Formula & Symmetry & Case & Functional & Frequency ω at which the normalized cumulative κL of 100 nm grains reaches 50% [cm⁻¹] & Frequency ω at which the normalized cumulative κL of 100 nm grains reaches 90% [cm⁻¹] \\
\hline
BaAl(BO3)F2 & #176 & at T = 600 K & DFT (r2SCAN) & 79 & 465 \\